DFT results

Within GGA-PBEsol, K4Cs2IBr5 (Cmmm) is found to have a Voigt–Reuss–Hill shear modulus of 6.25 GPa, an E_VRH of 16.16 GPa, a maximum zone-centre phonon frequency ω_max of the modelled cell of 127.1 1/cm, a formation energy referenced to the I4/mmm phases of CsK2Br3 and CsK2I3 of 18.31 meV per atom, a Poisson's ratio from the Hill-averaged bulk and shear moduli of 0.292 and a longitudinal acoustic velocity (polycrystalline average) of 2.601 km s⁻¹. Rh3Mn2La2B4 (Fmmm) was studied in r2SCAN meta-GGA, where its average DOS within approximately ±0.4 eV of the Fermi level equals 0.298 states/eV per atom, its spin polarisation in the vicinity of the Fermi level equals -31.57 %, its maximum local spin moment equals 2.012 μ_B and its formation energy referenced to the Fmmm phases of La2Mn5B4 and La2Rh5B4 equals -31.6 meV per atom. Within r2SCAN meta-GGA, a (110)-oriented surface of Co4Fe (I4/m) (13.2 Å film) is found to have an E_surf of 2.85 J/m^2. Within PET-OMAD-S (machine-learned potential), Hg4CdZn3Te8 (Cm) is found to have a mean atomic volume of 32.0 Å^3/atom.